{"compound": "MgYAlGe2", "space_group": "P3m1", "method": "DFT-PBEsol", "calculated band gap Eg [eV]": 0.00}
{"compound": "AgPtEuGe2", "space_group": "No. 119", "method": "DFT-PBEsol", "remark": "not the ground state", "formation enthalpy [eV per atom]": -0.61}
{"compound": "Heusler SnCo2Mn", "system": "-1.5% uniaxial strain along [110]", "method": "r2SCAN+rVV10", "total magnetic moment per atom [Bohr magnetons per atom]": 1.29, "experimental value": "unstrained SnCo2Mn (Fm-3m): saturation moment per atom = 1.27 μB"}
{"compound": "Cs2SeI4", "space_group": "I4/mmm", "method": "CHGNet 0.3.0+D3(BJ) (machine-learned potential)", "mean atomic volume [Å3/atom]": 49.5}